CsCuCo2Cl8 (R-3) / r2SCAN+U+rVV10 / other spins edge below the valence band top: 0.13 eV / other spins edge above the conduction band bottom: 2.93 eV
TlSrTiBr6 (Cc) / r2SCAN+U+rVV10 / other spins edge below the valence band top: 0.75 eV / other spins edge above the conduction band bottom: 0.66 eV
NaAgMoBr6 (P-31c) / r2SCAN+U+rVV10 / other spins edge below the valence band top: 0.13 eV / other spins edge above the conduction band bottom: 1.85 eV
Rb2U3SnS8 (R3m) / r2SCAN+rVV10 / other spins edge below the valence band top: 1.24 eV / other spins edge above the conduction band bottom: 0.67 eV
K2Cu3RhF12 (P-1) / r2SCAN+U / other spins edge below the valence band top: 0.25 eV / other spins edge above the conduction band bottom: 1.77 eV
Rb2ZnCo3F12 (P-1) / r2SCAN+U / other spins edge below the valence band top: 0.55 eV / other spins edge above the conduction band bottom: 0.01 eV
Eu4OI6 (P63mc) / r2SCAN+rVV10 / other spins edge below the valence band top: 2.67 eV / other spins edge above the conduction band bottom: 0.56 eV
TlZnCrF6 (P312) / r2SCAN+U / other spins edge below the valence band top: 0.68 eV / other spins edge above the conduction band bottom: 0.93 eV
MgCr2V2S8 (Imm2) / r2SCAN / other spins edge below the valence band top: 0.44 eV / other spins edge above the conduction band bottom: 0.38 eV
NdCrOS2 (C2/m) / r2SCAN / other spins edge below the valence band top: 0.06 eV / other spins edge above the conduction band bottom: 0.42 eV
C2H8Cl3CuN (P-1) / r2SCAN+rVV10 / other spins edge below the valence band top: 0.16 eV / other spins edge above the conduction band bottom: 0.00 eV
EuGa2Br8 (C2/m) / r2SCAN+rVV10 / other spins edge below the valence band top: 3.03 eV / other spins edge above the conduction band bottom: 0.10 eV
MgCr3(SO4)3(SeO4)3 (P1) / r2SCAN+U / other spins edge below the valence band top: 0.62 eV / other spins edge above the conduction band bottom: 2.45 eV
K2AgS8O26 (P-1) / r2SCAN / other spins edge below the valence band top: 0.64 eV / other spins edge above the conduction band bottom: 4.15 eV
C12H16N2NiO8 (P-1) / r2SCAN+rVV10 / other spins edge below the valence band top: 0.42 eV / other spins edge above the conduction band bottom: 0.02 eV
HgNiCoF6 (P-31c) / r2SCAN+U / other spins edge below the valence band top: 0.55 eV / other spins edge above the conduction band bottom: 0.03 eV
barium hexafluoroiridate(IV) (R-3m) / r2SCAN / other spins edge below the valence band top: 0.26 eV / other spins edge above the conduction band bottom: 2.48 eV
CsNpVBr6 (P312) / r2SCAN+U / other spins edge below the valence band top: 1.70 eV / other spins edge above the conduction band bottom: 0.80 eV
C28H24CoN18 (P-1) / r2SCAN+rVV10 / other spins edge below the valence band top: 0.45 eV / other spins edge above the conduction band bottom: 1.53 eV
C16H14Cl2CuN4S2 (P21/c) / r2SCAN+rVV10 / other spins edge below the valence band top: 0.47 eV / other spins edge above the conduction band bottom: 1.31 eV
GaV4Te4Se4 (F-43m) / r2SCAN / other spins edge below the valence band top: 0.59 eV / other spins edge above the conduction band bottom: 0.10 eV
C12H20MnN6O8S2 (C2/m) / r2SCAN+rVV10 / other spins edge below the valence band top: 1.27 eV / other spins edge above the conduction band bottom: 0.01 eV
RbVPS5 (C2/m) / r2SCAN+rVV10 / other spins edge below the valence band top: 0.77 eV / other spins edge above the conduction band bottom: 0.72 eV
Sb2CNS3F11 (P-1) / r2SCAN+rVV10 / other spins edge below the valence band top: 1.68 eV / other spins edge above the conduction band bottom: 0.97 eV